Crystal  System  Theory  Remark  Equilibrium defect charge for any Fermi-level position in the band gap of 4H-SiC [e]
complex of added fluorine and a trivalent silicon center (back-bonded to three C) near the interface in SiO₂-covered polar-face 4H-SiC  0.8 Å into the 4H-SiC from interface 1, the Si face, (0001), of 4H-SiC against SiO2  DFT-r2SCAN  one site in one model; shallow levels aren't counted; a lower structure may be missing  0.00